DFT results

| Crystal | Symmetry | Functional | 400–700 nm absorption cross section per volume of a sphere in water in the small-particle limit [μm²/μm³] | 700–1350 nm absorption cross section per volume of a sphere in water in the small-particle limit [μm²/μm³] |
|---|---|---|---|---|
| Ba2Ag3AlSn4 | P-4m2 | r2SCAN | 15 | 7.6 |
| ZrAg2Au | I-4m2 | r2SCAN | 21 | 6.6 |
| BaZrIr | P4/nmm | r2SCAN | 15 | 7.9 |
| BaAgAl | C2/m | r2SCAN | 19 | 6.5 |
| Ca2Zn2Ga3 | C2/m | r2SCAN | 14 | 5.3 |
| Cu2Au4Ga | I4/mmm | r2SCAN | 25 | 2.9 |
| SrMg2GaSi | I4mm | r2SCAN | 16 | 6.9 |
| Zr2Rh2Ga3 | C2/m | r2SCAN | 15 | 5.2 |
| WMoCr | I4mm | r2SCAN | 9.2 | 4.0 |
| Nb5Cr4Fe | P4/mmm | r2SCAN | 8.4 | 4.4 |
| Ru5AlGe4 | P4/mmm | r2SCAN | 12 | 8.9 |
| Ba2NiAgZn6 | Fm-3m | r2SCAN | 16 | 6.3 |
| EuRh2Ge2 | I4/mmm | r2SCAN | 18 | 6.5 |
| Ca2MgAu2Ga3 | Cm | r2SCAN | 15 | 6.0 |
| NiCu3Au4 | Pmmm | r2SCAN | 23 | 3.5 |
| Pt2PdGe | Fmmm | r2SCAN | 11 | 2.8 |
| Ag2ScSn3Se6 | C2/m | r2SCAN | 7.4 | 3.4 |
| Nb3PdAg | I4mm | r2SCAN | 10 | 3.8 |
| cubic CsHgCl3 | - | r2SCAN+rVV10 | 3.6 | 0.69 |
| La2Pd4InSb3 | P-4m2 | r2SCAN | 20 | 8.4 |
| ZnTe (zinc telluride) | Cmcm | r2SCAN+rVV10 | 5.4 | 7.4 |
| Ta5Nb4Pd | P4/mmm | r2SCAN | 16 | 3.5 |
| Zr2As5 | Cmcm | r2SCAN+rVV10 | 13 | 4.6 |
| La2Pt4InSn | P-3m1 | r2SCAN | 22 | 6.1 |